r2SCAN gives GaAlSc₆O₂ [Fmmm] (-1.5% uniaxial strain along [010]) a volume of 16.9 Å³ per atom.

MS-PBEl predicts that MoScCa₂O₆ [C2/m] has a density of states within about 0.2 eV of the Fermi level of 0.182 states/eV per atom.